DFT results

compound & case & theory & remark & result \\
\hline
NH2/NH-terminated β-Si3N4(0001) (6.0 NH2/nm², 6.0 NH/nm²) & etch step (*N)2GeF2 + H2O(g) → (*N)GeF2(OH) + *NH (H2O breaking the Ge-N back bond; once the site has reacted with 1 HF; Ge in place of the reacting Si atom; the site also has a dative bond to *NH2), 1.50 nm² surface cell & HSE06-D3(BJ)//r2SCAN+rVV10 & not checked against measurements; other bonds change too & net energy change from non-interacting reactants to product at the preferred site among those tested -0.48 eV \\
Ta(CH3)2(NH3)Cl2* dissociation into Ta(CH3)2Cl2* + NH3* on the nitrogen-terminated (10-11) surface of ε-TaN & - & r2SCAN+rVV10//rev-vdW-DF2 & this method puts whole depositions too far uphill & reaction energy relative to isolated adsorbed species, without coadsorbate interactions -0.87 eV \\
otherwise clean Si0.5Ge0.5(001)-2×1 with its in-plane lattice constant fixed to that of Si (strain −2.0%) & reaction SiH2Cl* → SiHCl* + H* (decomposition of an adsorbed fragment; the group's H moves to a surface Si atom that is two bonds from its site, and its Si atom bonds to a surface Ge atom that is two bonds from its site) at the two atoms of one dimer (Si-SiH2Cl and Si-Cl), 2.36 nm² surface cell & rev-vdW-DF2//r2SCAN+rVV10 & not checked against measurements; one random arrangement of the alloy & E_rxn to the product, at the best site located -0.47 eV \\
the reaction AlH2(CH2CHCH2)* → AlH(CH2CHCH2)* + H* on Al/Co-terminated CoAl(110) & - & optB88-vdW//rev-vdW-DF2 & this method puts whole depositions too far uphill & reaction energy relative to isolated adsorbed species, without coadsorbate interactions -0.03 eV \\
the reaction CHNH2* → CNH2* + H* on Al-terminated RuAl(100) & - & r2SCAN+rVV10//rev-vdW-DF2 & not checked against measurements & reaction energy relative to isolated adsorbed species, without coadsorbate interactions 0.83 eV \\
a-SiCN:H (21 at.% H, Si46N32C26H28) & reaction Si-N + H2O → Si-OH + H-N of one molecule with one Si-N bond, at one 1.79 Å bond picked for a low transition state and for a low product, with the attacked Si bonded to 1 H and 3 N, and the leaving N to 3 Si at angles of 89° and 120° to the bond & PBE0-D3(BJ) on r2SCAN+rVV10 geometries & the same calculation in r2SCAN+rVV10 missed its lab check on reaction energies; the glass is a bond-switching model; this glass's gap and easiest reactions may be those of defects & energy of reaction from the separated gas molecule and glass, negative when energetically favored -1.73 eV \\
surface reaction CH3NH(a) → CH3(a) + NH(a) on ZrSi2(021) terminated by Si (cell with c < a < b) & - & r2SCAN+rVV10//rev-vdW-DF2 & not checked against measurements & reaction energy relative to isolated adsorbed species, without coadsorbate interactions -0.84 eV \\
H transfer to the surface, AlH3(N(CH3)3)* → AlH2(N(CH3)3)* + H*, on Mo(110) & - & RPBE//rev-vdW-DF2 & this method puts whole depositions too far uphill & reaction energy relative to isolated adsorbed species, without coadsorbate interactions -0.16 eV \\
reaction Al(Me-amd)(CH3)* → Al(CH3)* + Me-amd* on Ru(10-15) & Me-amd: N,N'-dimethylacetamidinate & RPBE//rev-vdW-DF2 & this method puts whole depositions too far uphill & reaction energy relative to isolated adsorbed species, without coadsorbate interactions -0.57 eV \\
splitting of surface-bound SiH4 into adsorbed SiH3 and one hydrogen adatom on the silicon-terminated (112) face of tetragonal MoSi2 precovered with 7.3 oxygen atoms per square nanometer & surface cell area 1.24 nm² & optB88-vdW//rev-vdW-DF2 & not checked against measurements; the surface itself rearranges; the layer rearranges into a lower form than its reference; the layer has a lower arrangement that the search missed; may include a further rebuilding of the surface & reaction energy relative to isolated adsorbed species, without coadsorbate interactions -1.14 eV \\
Cl atom transfer from adsorbed WOCl4 to the Si-terminated (112) surface of tetragonal WSi2, leaving WOCl3* & - & RPBE//rev-vdW-DF2 & this method puts whole depositions too far uphill; the surface itself rearranges & reaction energy relative to isolated adsorbed species, without coadsorbate interactions -1.05 eV \\
Cl-terminated α-cristobalite SiO2(101) (4.9 Cl/nm²) & reaction SiMe3(NMe2) → SiMe3* + NMe2* (opening one of the surface's Si-O bonds; SiMe3(NMe2) = (dimethylamino)trimethylsilane), 1.63 nm² supercell & HSE06-D3(BJ)//r2SCAN+rVV10 & not checked against measurements & energy change of reaction from isolated reactants to adsorbed products 2.09 eV \\
fluorinated anatase TiO2(101), with 5.2 terminal F and 5.2 bridging F per nm² & etch step *TiF2 + HF(g) → *TiF2-F + H (on 1 F) (HF splitting its H-F bond), 1.16 nm² surface cell & RPBE//r2SCAN+rVV10 & not checked against measurements; other bonds change too; the product isn't quite the equation's & energy change on forming the product from the separated reactants 0.08 eV \\
bare W(110) & reaction MoCl5 → MoCl4* + Cl* at a full inhibitor layer of butyl(dimethylamino)dimethylsilane (bound by SiMe2(nBu)(NMe2) → SiC8H20N* + ½ H2; 2.0 per nm²), less one molecule per cell,, 1.48 nm² cell & optB88-vdW//r2SCAN+rVV10 & not checked against measurements; other bonds change too & energy change of reaction from isolated reactants to adsorbed products -6.23 eV \\
Pt(111) with a terrace Cl density of 0.9 per nm² & etch step *PtCl + *Cl → PtCl2(g) (the Pt is an adatom, and takes Cl from the terrace), 1.07 nm² surface cell & RPBE//r2SCAN+rVV10 & not checked against measurements; its electronic state is in doubt & reaction energy with the adsorbed products as the final state 0.00 eV; ΔE_rxn with the product adsorbed in its lowest-energy form found -0.04 eV \\
the reaction ScI* + H* → Sc* + HI* on Al/Sc-terminated Al3Sc(111) & - & optB88-vdW//rev-vdW-DF2 & this method puts whole depositions too far uphill & reaction energy relative to isolated adsorbed species, without coadsorbate interactions 2.73 eV \\